Simulation summary

crystal & space group & system & functional & result & experimental value \\
\hline
CaFe2O4 & R-3m & - & r2SCAN meta-GGA & theoretical least direct gap 1.31 eV & CaFe2O4 (Pnma): band gap 1.9 eV (p-type) \\
monoclinic Th$_5$Pb$_2$O$_{12}$ & C2/m & spin-unpolarized & r²SCAN+rVV10 & density 9.40 g/cm³; cohesive energy 7.33 eV/atom & - \\
tetragonal Ir$_3$Ru$_4$Zr$_4$As$_6$ & I4/mmm & - & DFT (PBE) & net magnetic moment 0.00 μB per atom & - \\
monoclinic NbY$_2$NaO$_6$ & P2$_1$/c & - & r2SCAN meta-GGA & volume 12.7 Å³ per atom & - \\
Li2BaAs2 & I4/mmm & - & DD-r²SCANH with spin-orbit coupling & theoretical band gap 0.79 eV & - \\
orthorhombic FeRbOF$_2$ & Ima2 & - & r²SCAN+U & formation energy -2.43 eV per atom & - \\
Mg8Pd & I4/mmm & - & DFT (PBE) & volume 20.9 Å³ per atom & - \\
rhombohedral PdMnF$_6$ & R$\bar{3}$ & - & r²SCAN+U & density 4.62 g/cm³; energy above competing phases -12 meV/atom & - \\